{"formula": "a free-standing (111) film of 5 cation layers cut from rhombohedral (R3) HfO2", "case": "indexed on a 5.1 × 5.1 × 5.1 Å cell, in-plane lattice relaxed, with areas as cut, bare, faces named by its polarization as cut", "xc": "r²SCAN+rVV10", "remark": "not checked against measurements; the film left that phase as it relaxed, and what it became depends on the search", "mean Bader charge of the cations in cation layer 1 from the face the polarization points toward [e]": 2.63, "mean Bader charge of the cations in cation layer 2 from the face the polarization points toward [e]": 2.66, "mean Bader charge of the cations in cation layer 3 from the face the polarization points toward [e]": 2.66, "mean Bader charge of the cations in cation layer 4 from the face the polarization points toward [e]": 2.66, "mean Bader charge of the cations in cation layer 5 from the face the polarization points toward [e]": 2.64}
{"formula": "unsupported 12-cation-layer Hf0.5Zr0.5O2 (001) slab cleaved from the monoclinic P21/c phase", "case": "alternating Hf and Zr planes, bare surfaces", "xc": "r²SCAN+rVV10", "remark": "not checked against measurements", "average Bader charge per cation in cation layer 1 from the higher-E_vac surface [e]": 2.60, "average Bader charge per cation in cation layer 2 from the higher-E_vac surface [e]": 2.66, "average Bader charge per cation in cation layer 3 from the higher-E_vac surface [e]": 2.66, "average Bader charge per cation in cation layer 4 from the higher-E_vac surface [e]": 2.66, "average Bader charge per cation in cation layer 5 from the higher-E_vac surface [e]": 2.66, "average Bader charge per cation in cation layer 6 from the higher-E_vac surface [e]": 2.66}
{"formula": "unsupported 6-cation-layer ZrO2 (100) slab cleaved from the monoclinic P21/c phase", "case": "surface loading of 1 HCl for every 28 Å² of each face", "xc": "r²SCAN+rVV10", "remark": "not checked against measurements", "⟨q_Bader⟩ of cations in cation layer 1 (surface layer = 1, average of both faces) [e]": 2.62, "⟨q_Bader⟩ of cations in cation layer 2 (surface layer = 1, average of both faces) [e]": 2.67, "⟨q_Bader⟩ of cations in cation layer 3 (surface layer = 1, average of both faces) [e]": 2.67}